{"formula": "N2O adsorbed on Ir(111)", "xc": "r²SCAN+rVV10//rev-vdW-DF2", "remark": "the same calculation in rev-vdW-DF2 missed its lab check on binding energies", "harmonic free energy of adsorption at 10 Pa (200 °C) [eV]": 0.41, "harmonic free energy of adsorption at 10 Pa (300 °C) [eV]": 0.66, "harmonic free energy of adsorption at 10 Pa (400 °C) [eV]": 0.90}
{"formula": "halite-type ZnO with magnesium replacing 8.33% of the host cations", "case": "stress-free, one quasi-random Zn44Mg4O48 cell", "xc": "LDA", "remark": "the same calculation in r2SCAN+rVV10 missed its lab check", "energy relative to the wurtzite phase [meV per formula unit]": 175.9}